Computed values

According to r2SCAN+rVV10, the reaction SnCl2(g) → SnCl2* (addition to dangling bonds; the Sn atom bridges the two sites) at the two atoms of one dimer (bare Ge and bare Ge) on bare Ge(001)-2×1 surface (2.56 nm² cell) has a bond length d_Sn–Ge in the reaction product (shorter of two new bonds) of 2.67 angstrom and a final-state Sn–Ge bond length (longer of the two bonds formed) of 2.70 angstrom.